Computed values

## adsorbed CH3O on the Al/Rh-terminated (110) surface of RhAl, supercell area of 1.01 nm²
rev-vdW-DF2 results
remark: not checked against measurements; the surface itself rearranges; at best metastable in rev-vdW-DF2; may be far too high, as forms that rebuild the surface were set aside
average formation energy per adsorbate at a coverage of 12.9 nm⁻², relative to gas-phase CH4, H2O and H2: 1.00 eV

## amorphous In-Ga-Zn oxide (In:Ga:Zn = 3:1:2), In atom (neighbours O at 2.08, 2.09, 2.11, 2.12 and 2.25 Å; nearest metal Ga at 3.12 Å; 4.31 Å from the defect) at an O vacancy (charge +1; the missing O was bonded to 1 In, 2 Ga and 1 Zn; nearest metals In at 1.8 Å, Ga at 2.1 Å, Zn at 2.1 Å, Ga at 2.2 Å and In at 3.8 Å)
HSE06 on r²SCAN geometries results
remark: a learned potential made the glass; it may ionize in a larger cell; this form is never the stable one in HSE06
s-projected atomic spin population (PAW sphere): 0.004 electrons
p spin population ρ_p inside the atom's PAW sphere: 0.001 electrons
local d spin magnetization in the PAW sphere: 0.000 electrons

## amorphous In-Ga-Zn oxide (In:Ga:Zn = 1:3:2), O atom (neighbours Ga at 1.83 Å (which has 4 O), In at 2.16 Å (5 O), In at 2.30 Å (5 O), In at 2.55 Å (4 O); 2.75 Å from the defect) at an O vacancy holding one H (charge -1; as H on metal; the missing O was bonded to 2 In, 1 Ga and 1 Zn; nearest metals Ga at 1.8 Å, In at 1.9 Å, Zn at 2.6 Å, In at 3.0 Å and Ga at 3.6 Å)
DFT-r2SCAN results
remark: not checked against measurements; a learned potential made the glass; it may ionize in a larger cell; metals trap two of the electrons, and in HSE06 such forms are almost never as stable as charge +1; without the cell's charged background, about 0.2 eV higher per unit of positive charge; with the core hole its sign may differ
initial-state chemical shift of the O 1s binding energy from its mean in the defect-free film: 0.53 eV
defect-induced initial-state shift in the O 1s binding energy of the same atom: 0.49 eV

## Al3 Sc1 (Pm-3m, #221), Sc_Al–V_Al defect complex
DFT-PBEsol results
remark: not checked against measurements
E_bind (positive means attraction) for Al vacancy and Sc on Al's site: 0.02 eV

## W in place of one Ru atom in the top plane of the Ru(10-10) surface
r²SCAN+rVV10 on rescaled rev-vdW-DF2 geometries results
remark: the same calculation in rev-vdW-DF2 missed its lab check on pure metals
substitution energy of W for Ru relative to bulk W and bulk Ru: -0.11 eV
energy of the impurity at this site relative to the same kind of site 4.6 Å deep (negative means more stable here): 0.10 eV

## amorphous In-Ga-Zn oxide (In:Ga:Zn = 1:1:2), In atom (bonded to 5 O; 2.64 Å from the defect) at interstitial H (charge -1; as a hydroxyl; nearest metals In at 2.5 Å, In at 2.6 Å, In at 2.8 Å, Zn at 2.8 Å and Ga at 3.0 Å)
DFT-r2SCAN results
remark: not checked against measurements; a learned potential made the glass; metals trap two of the electrons, and in HSE06 such forms are almost never as stable as charge +1; includes a lasting rearrangement of the glass; without the cell's charged background, about 0.2 eV higher per unit of positive charge; with the core hole its sign may differ
initial-state chemical shift of the In 1s binding energy from its mean in the defect-free film: 0.02 eV
defect-induced initial-state shift in the In 1s binding energy of the same atom: 0.35 eV

## Ba-doped SrTiO3 perovskite (3 Ba replacing Sr per 4 f.u.), lowest arrangement found, (001) film clamped to the lattice of SrVO3, space group P4mm, pseudocubic axes a ≤ b
r²SCAN+rVV10 results
remark: not checked against measurements; functionals give different forms of the perovskite cell; for one orientation of the dopants
cell length a: 3.818 Å
unit-cell dimension b: 3.818 Å
lattice parameter c: 4.273 Å
volume per f.u.: 62.30 Å^3
average bond angle at anions shared by neighboring octahedra: 169.8 deg

## pristine Mo(110) compared with an amorphous Si3N4 surface carrying 4.3 NH2 and 4.3 NH groups per nm², initial uptake of MoCl5 after the inhibitor 1,3-dimethylimidazol-2-ylidene (100 Pa; a full layer wherever it stays), precursor gas at 10 Pa
transition-state theory on optB88-vdW//r²SCAN+rVV10 (no better than guessing on published processes) results
remark: r2SCAN+rVV10 missed its lab check on sticking probabilities; first steps on ideal surfaces, not a film's selectivity; one patch of a glass that a learned potential made; the slab has a lower form; this approach missed its lab check on selectivity; uptake on Mo(110) may be too high; uptake on Si3N4 may be too high
log10 of the uptake selectivity for Mo(110) over Si3N4 (ratio of rates) at 250 °C: 0.0
log10 of the uptake selectivity for Mo(110) over Si3N4 (ratio of rates) at 400 °C: 0.0

## gas-phase reaction Cd(NEtMe)2 → CdH(NEtMe) + MeN=CHMe
PBE0-D3(BJ) results
absolute wavenumber of the transition state's imaginary normal mode: 835 cm^-1
r‡(C···H), breaking: 1.528 Å
r‡(Cd···N), breaking: 2.281 Å
d_TS(Cd-H), forming bond: 1.876 Å

## the aqueous cleavage of the Si-O bond of SiF3-OSi(OSiH3)3 (a cluster model of SiO2) by HF with H3O⁺, 3 further explicit waters, etchant at 1 mol/L, its parts already together, associative path
LC-ωPBE-D3(BJ)/SMD//B3LYP-D4 results
remark: this method missed its lab check; in ωB97M-V/SMD it lies below a neighboring minimum, so is no barrier from that side
ΔG(TS3, H transfer) vs. separated reactants at 25 °C: 23.3 kJ/mol

## mono-H-terminated Si(111), one H per top-layer Si, etch step (*Si)SiBr3 + Br(g) → *Si• + SiBr4(g) (Br• breaking the last Si-Si back bond), 1.15 nm² supercell
RPBE//r²SCAN+rVV10 results
remark: r2SCAN+rVV10 missed its lab check on barriers; a barrierless path may exist; its electronic state is in doubt; semilocal DFT tends to lower or remove radicals' barriers
activation energy from the adsorbed state: 0.48 eV
reverse reaction barrier with the products still adsorbed: 1.59 eV
highest overall barrier between any state and a later state, with the desorption step counted: 0.48 eV

## Br2 precursor or reactant on a fluorinated monoclinic HfO2(-111) surface with 18.3 fluorine atoms per nm², intact molecule, surface coverage 0.76 nm^-2
r²SCAN+rVV10 results
remark: not checked against measurements; the surface is metastable, as it has a lower form
adsorbate binding energy E_b (more negative = stronger binding): -0.45 eV

## added Bi atom in a-Al2O3, total charge +3, E_F halfway between the band edges, sample mean over cells with the metal at each cell's lowest-energy site
r²SCAN+rVV10 on r²SCAN geometries results
remark: not checked against measurements; a learned potential made the glass; the glass settled further in some cells
heat of solution relative to bulk Bi: 3.27 eV
E_sol vs. isolated Bi atom: 0.72 eV

## POF3/Rh(111) adsorption system
r²SCAN+rVV10//rev-vdW-DF2 results
remark: the same calculation in rev-vdW-DF2 missed its lab check; some starts fell apart, so it may be short-lived; the slab's lower magnetic state isn't used
adsorption energy ΔE_ads (exothermic negative): -0.70 eV
formation energy ΔE_f with respect to gaseous H2O, PH3, HF and H2: -2.74 eV

## TiF on the Si/Ti-terminated C54 TiSi2(131) surface (a < b < c setting)
r²SCAN+rVV10//rev-vdW-DF2 results
remark: the same calculation in rev-vdW-DF2 missed its lab check
E_f [reference phases: Ti(s), HF(g), H2(g)]: -2.51 eV

## InAs (F-43m), slip by 1/6[11-2] on (111), in the glide set, with 2×10²⁰ free holes per cm³
PBEsol on r²SCAN geometries results
remark: not checked against measurements
γ_us (normal relaxation only): 979 mJ/m²
generalized stacking fault energy (GSFE) at the end of the slip path, relaxed only normal to the fault plane: 30.8 mJ/m²

## the gas-phase dissociative electron attachment e⁻ + AlH2(OSiH3) → AlH(OSiH3)⁻ + H
r²SCAN-D4//ωB97X-D3(BJ) results
remark: not checked against measurements
thermodynamic threshold energy at 0 K: 2.22 eV

## gaseous ZrOBr⁻, anion of: bromooxozirconium
ωB97M-V//ωB97X-D3(BJ) results
remark: spin-contaminated
spin multiplicity of the ground state: 1

## amorphous oxide of In and Ga in the atomic ratio 1:5, Ga atom (bonded to 4 O; 3.86 Å from the defect) at an O vacancy holding one H (charge -1; as H on metal; the missing O was bonded to 3 Ga; nearest metals Ga at 1.8 Å, Ga at 1.9 Å, Ga at 2.2 Å, Ga at 3.3 Å and Ga at 3.9 Å)
DFT-r2SCAN results
remark: such values missed their lab check; a learned potential made the glass; metals trap two of the electrons, and in HSE06 such forms are almost never as stable as charge +1
⁷¹Ga quadrupole coupling C_Q (eQV_zz/h): -14.7 MHz
EFG tensor asymmetry: 0.25

## single La impurity atom in fluorosilicate glass (FSG) (SiOF) with 7% F, total charge +1, E_F halfway between the band edges, sample mean over cells with the metal at each cell's lowest-energy site
PBEsol on r²SCAN geometries results
remark: not checked against measurements; the glass is a bond-switching model
heat of solution relative to bulk La: -1.28 eV
E_sol vs. isolated La atom: -6.02 eV

## interstitial H in the subsurface of Si-terminated tetragonal WSi2(112), 1.2 hydrogen atoms per nm², in the most stable of the sites lying up to 2.15 Å under the surface
rev-vdW-DF2 results
remark: this method missed its lab check on pure metals
reaction energy ΔE for 1/2 H2(g) → absorbed H (ΔE < 0 exothermic): 0.66 eV
relative energy (on-surface hydrogen taken as zero): 1.28 eV

## the reaction Ir(cod)(Cp)* → Ir(Cp)* + cod* on Ir(211), cod: 1,5-cyclooctadiene
r²SCAN+rVV10//rev-vdW-DF2 results
remark: the same calculation in rev-vdW-DF2 missed its lab check; a lower path, on which other bonds change too, may exist; only an estimate, as no saddle converged
activation barrier relative to the adsorbed reactant: 4.16 eV
E_TS − E(gas-phase reactant): 1.54 eV

## the gas-phase ion-pair formation e⁻ + OsMe → Os⁺ + CH3⁻ + e⁻
CCSD(T)//ωB97X-D3(BJ) results
remark: not checked against measurements
thermodynamic threshold energy at 0 K: 10.65 eV

## K4 P3 (Cmcm, #63), r2SCAN-optimized geometry with lattice parameters a < b < c
LAK + Boltzmann transport with a constant mean free path results
remark: not checked against measurements; without dispersion, so weakly bound layers or chains may lie too far apart
transverse orbital magnetoresistance Δρ/ρ at Bλ = 100 T nm (averaged over three axes): 0.40 %
transverse orbital magnetoresistance Δρ/ρ at Bλ = 1000 T nm (averaged over three axes): 31 %
ordinary (orbital) longitudinal magnetoresistance averaged over three axes at a field–mean-free-path product of 100 T nm: 0.15 %
ordinary (orbital) longitudinal magnetoresistance averaged over three axes at a field–mean-free-path product of 1000 T nm: 7.6 %

## a-In–Ga–Zn–O with cation ratio In:Ga:Zn = 2:2:1, O atom (bonded to 1 In, 1 Ga and 1 Zn at 1.85 to 2.08 Å), non-defective cell, melt-quench realization 4
HSE06 on r²SCAN geometries results
remark: such values missed their lab check; a learned potential made the glass
¹⁷O quadrupolar coupling constant C_Q: 5.16 MHz

## oxidative addition (OA) saddle point of the gas-phase reaction Ru(C6H6) + NH3 → RuH(C6H6)(NH2), singlet pathway
ωB97X-D3(BJ) results
interatomic distance R(N-H) of the cleaving bond: 1.36 Å
bond order (Mayer) of the N–H bond undergoing cleavage: 0.46
forming Ru–N bond length: 2.03 Å
Mayer bond index for the forming Ru-N bond: 0.49
forming Ru–H bond length: 1.65 Å
Mayer bond index for the forming Ru-H bond: 0.55

## 4H-SiC, B_{Si}–Cl_{C} center, polytype 4H, defect charge 0, local symmetry C1
HSE06 at r²SCAN's lattice results
average B–C bond length over 3 bonds to the defect B: 1.646 Å

## NiSi (Pmmn), with the a axis shorter than b
RPBE + Boltzmann transport results
remark: the same calculation in r2SCAN missed its lab check
electron mean free path λ along a at 295 K, from the ρλ product and the phonon-limited resistivity: 10.8 nm
phonon-limited electron mean free path at 295 K along the b axis, calculated as ρλ divided by the phonon-limited resistivity: 12.5 nm
electron mean free path λ along c at 295 K, from the ρλ product and the phonon-limited resistivity: 13.9 nm
current-weighted electron mean free path along the a axis at 295 K: 12.2 nm
electron mean free path along [010], weighted by contribution to the current, at 295 K: 14.0 nm
electron mean free path along [001], weighted by contribution to the current, at 295 K: 14.9 nm

## the aqueous conversion of [WO2F(OH)2(H2O)]⁻ (distorted octahedral, singlet) to [WO2F(OH)2]⁻ (square pyramidal, singlet), balanced by liquid water
PBE0-D3(BJ)/SMD//B3LYP-D4 with no outer waters results
remark: not checked against measurements
ΔG°(25 °C): -9.1 kJ/mol

## monocation [Ag(NH3)4]⁺ in water solution, four-coordinate tetrahedral, total spin 0
ωB97M-V/SMD//B3LYP-D4 with 12 explicit outer waters results
remark: a species often fell apart among outer waters
summed IAO partial charge of the outer waters: 0.05 e

## wurtzite GaN (P63mc), P on N's site, charge +1, spin 1/2, about C1 symmetry, nucleus: N with 4 Ga at 1.93 to 1.97 Å, 3.2 Å from the atom with the most spin
DFT-HSE06 results
¹⁴N Fermi contact hyperfine constant: 6.67 MHz
b(¹⁴N) in A∥ = a + 2b: 4.88 MHz
spin density integrated over the atom's Voronoi cell: 0.092 electrons
s-projected spin magnetization within the atom's PAW sphere: 0.004 electrons
p contribution to the site's PAW-sphere spin magnetisation: 0.067 electrons

## amorphous SiO2 containing one OH for every six silicon atoms (simulated as Si36O75H6), reaction Si-O + HCl → Si-Cl + H-O of one molecule with one Si-O bond, scission of a representative 1.64 Å bond, with 4 O around the attacked silicon and 2 Si subtending 132° at the leaving oxygen
transition-state theory on r²SCAN+rVV10 results
remark: not checked against measurements; the glass is a bond-switching model; the highest of 2 saddles; includes a lasting rearrangement of the glass; no tunnelling or back reaction
log10 per-bond rate (s⁻¹, equilibrated with 1 bar of gas, 400 °C): -7.1
log10 per-bond rate (s⁻¹, equilibrated with 1 bar of gas, 900 °C): -1.7